r2SCAN+rVV10 run on C on S's site beside a vacancy of S across the layer in free-standing monolayer 2H-WS₂ (remark: such values missed their lab check) finished: transition level above valence band (+1/0) = -0.27 eV, transition level below conduction band (+1/0) = 2.25 eV, transition level relative to the vacuum level (+1/0) = -6.23 eV, transition level above valence band (0/-1) = 1.74 eV, transition level below conduction band (0/-1) = 0.23 eV, transition level relative to the vacuum level (0/-1) = -4.21 eV
r2SCAN+rVV10 run on T-phase (P4mm) KNbO₃ (001) layer between two grounded Ag (001) contacts, ferroelectric thickness 16 cation layers, lower face NbO₂, upper face KO, fcc silver contacts strained to match it, ideally abrupt interfaces, one domain, P toward the top contact after switching on its own from the opposite direction (remark: not checked against measurements; carriers spilled into the film in r2SCAN+rVV10, so barriers and fields reflect a pinned band edge, not the interface) finished: out-of-plane zero-field polarization of the structure in the film's middle = 45.2 μC/cm²
PBEsol on rescaled r2SCAN geometries run on CuAl2 in I4/mcm (remark: not checked against measurements) finished: bulk ballistic conductance per area at 300 K (along [001]) = 1.14 ×10¹⁵ S/m²
LAK on r2SCAN geometries run on a-InGaZnO (In:Ga:Zn = 1:1:4), O atom (neighbours Zn at 1.93 Å (which has 3 O), Zn at 1.96 Å (4 O), In at 2.08 Å (6 O), Zn at 2.25 Å (5 O); 3.24 Å from the defect) at an O vacancy (charge +1; the missing O was bonded to 4 Zn; nearest metals Zn at 1.9 Å, Zn at 1.9 Å, Zn at 2.7 Å, Zn at 2.7 Å and Zn at 3.4 Å) (remark: a learned potential made the glass; it may ionize in a larger cell; this form is never the stable one in HSE06) finished: net s spin on the atom (in its PAW sphere) = 0.003 electrons, net p spin on the atom (in its PAW sphere) = 0.037 electrons
rev-vdW-DF2 run on RhSi in Pnma, (110) slab, outer planes as cut: Rh2/Si/Si/Rh2 at depths of 0.0/0.5/0.9/1.4 Å, axes: 5.6 × 3.1 × 6.4 Å (remark: not checked against measurements) finished: work function = 4.73 eV
r2SCAN+rVV10 run on amorphous Ta₂O₅ film surface with an areal OH density of 4.7/nm², bis(acetylacetonato)dicarbonylruthenium adsorbed, 1.27 nm² of surface per supercell (remark: crowded by its periodic images; one patch of a glass that a learned potential made; the slab has a lower form) finished: shortest distance from the molecule's O to the surface's H = 1.74 Å, net Bader charge of the adsorbed molecule = 0.08 e
harmonic transition-state theory on r2SCAN+rVV10//rev-vdW-DF2 run on reaction Si(CH3)3(N(C(CH3)(NCH3))(CH3))* → Si(CH3)2(N(C(CH3)(NCH3))(CH3))* + CH3* on Ru(0001) (remark: the same calculation in rev-vdW-DF2 missed its lab check on barriers) finished: log10 of the forward rate constant in s⁻¹ (200 °C) = 7.2, log10 of the forward rate constant in s⁻¹ (300 °C) = 8.1, log10 of the forward rate constant in s⁻¹ (400 °C) = 8.7, log10 of the backward rate constant in s⁻¹ (300 °C, per site at unit coverages) = -4.0, log10 of the reaction probability per collision from the gas (300 °C) = 0.0
r2SCAN run on amorphous ternary oxide containing indium and zinc in a mole ratio of 5 to 1, In atom (with a share of the trapped electrons; neighbours O at 2.16, 2.18, 2.18, 2.27 and 2.30 Å; nearest metal In at 3.08 Å; 2.84 Å from the defect) at interstitial H (charge -1; as a hydroxyl; nearest metals In at 2.7 Å, In at 2.8 Å, In at 2.8 Å, In at 2.8 Å and In at 2.9 Å) (remark: not checked against measurements; a learned potential made the glass; metals trap two of the electrons, and in HSE06 such forms are almost never as stable as charge +1; includes a lasting rearrangement of the glass; without the cell's charged background, about 0.2 eV higher per unit of positive charge; with the core hole its sign may differ) finished: initial-state In 1s binding-energy shift (relative to its element's mean in the defect-free film) = 0.44 eV, initial-state In 1s binding-energy shift (relative to the same atom without the defect) = 0.37 eV